{"formula": "N solute at the Σ5 (310)[001] STGB in bcc Mo", "case": "interstitial solute, areal density 1.27 nm⁻²", "xc": "DFT (r2SCAN)", "shortest N-Mo distance [Å]": 2.11, "Bader charge of the N solute [e]": -1.49, "expansion normal to the boundary, relative to the clean one [Å]": 0.03}